First-principles data

r2SCAN (VASP, relaxed) gives S substituting for Si at site 9 (6 Ti and 2 Ge neighbors) in the film of an amorphous Ti0.50(Si,Ge)0.50 contact to Si0.5Ge0.5 (wide sample 4) a segregation energy relative to the bulk of -2.12 eV, an n-SBH change of -0.0104 eV and a volume increase due to the dopant of 0.715 Å^3. HSE06 + spin-orbit coupling predicts that the arsenic dopant replacing silicon at site 1 of atomic plane 5 (coordinated by 4 Si) at the interface between silicon and amorphous Ti0.50Si0.50, sample 3 has a segregation energy relative to the bulk of -0.093 eV and an n-SBH change of -0.558 eV. PET-MAD (a learned potential, unrelaxed) gives the Ge-site In impurity in the amorphous overlayer of Ti0.50(Si,Ge)0.50/Si0.5Ge0.5 contact sample #1 (site #1, neighbors Ti ×1, Ge ×3, Si ×1) a segregation energy relative to the bulk of -0.621 eV. r2SCAN (VASP, relaxed) predicts that Al for Ge in plane 5 (site 3, with 1 Ge and 3 Si as neighbours) at a contact of amorphous Ti0.33(Si,Ge)0.67 on Si0.5Ge0.5, sample 4 has a segregation energy relative to the bulk of -0.25 eV, an n-SBH change of 0.958 eV and a volume increase due to the dopant of 1.51 Å^3. HSE06 + spin-orbit coupling gives the P-on-Si substitution with 1 Ti, 1 Ge and 2 Si neighbours at the a-Ti0.50(Si,Ge)0.50-on-Si0.5Ge0.5 contact (layer 1, site 3, sample 1) a segregation energy relative to the bulk of -1.07 eV and an n-SBH change of -0.335 eV. HSE06 + spin-orbit coupling gives substitutional S on Si site 12 (4 Ti and 4 Si neighbors) in the film of the amorphous Ti0.33Si0.67/Si contact (sample 1) a segregation energy relative to the bulk of -1.97 eV and an n-SBH change of -0.0175 eV. r2SCAN (VASP, relaxed) gives Sb in a void of the film (site 2, with 4 Zr and 5 Si as neighbours) at a contact of amorphous Zr0.50Si0.50 on Si, sample 2 a segregation energy relative to the bulk of -1.14 eV, an n-SBH change of -0.00395 eV and a volume increase due to the dopant of 19.5 Å^3. r2SCAN (VASP, relaxed) gives the C-doped a-Ti0.33(Si,Ge)0.67/Si0.5Ge0.5 contact (sample 2, dopant on Ge site 3 in plane 1, next to 1 Ti, 2 Ge and 1 Si) a segregation energy relative to the bulk of 0.535 eV, an n-SBH change of 0.00731 eV and a volume increase due to the dopant of -6.86 Å^3.